compound  symmetry  system  functional  result
AlBiO3  C2/m  +2% biaxial strain in the (001) plane, other dimensions held  MS1  strain energy 6.967 meV atom⁻¹; average in-plane stress (tensile positive) 4.794 GPa
strontium peroxide  Immm, No. 71  +1% uniaxial strain along [100]  DFT (PBEsol)  strain energy 0.354 meV atom⁻¹; uniaxial stress σ (positive in tension) 0.829 GPa
alpha-As2Te3  C2/m  -1% biaxial strain in the (001) plane  rVV10  strain energy 1.108 meV atom⁻¹; average in-plane stress (tensile positive) -0.597 GPa
Zn₂MgS₂Te  Imm2, No. 44  -2.4% uniaxial strain along [100], other dimensions held  DFT (r2SCAN)  strain energy 4.687 meV atom⁻¹; uniaxial stress σ (positive in tension) -2.645 GPa